Computed values

[TASK] SrO₃ (Aea2), shear strain of +1.5% between the [100] and [010] directions: computed electronic band gap = 3.66 eV
[DFT-LDA] Ba2CdAs2 (Cmc21): formation energy = -1.06 eV per atom
[vdW-DF-C09] PbZr₂Y₂Sb (Imma) (remark: doubtful: it includes the strain energy of another functional's geometry): excess enthalpy over a mechanical mixture of P4/nmm YZrPb and P4/nmm YZrSb = -0.200 meV/atom
[RS-DDH] AlB₃N₄ (Cm), [100] axis strained uniaxially by +0.8%: computed direct gap Eg,dir = 4.785 eV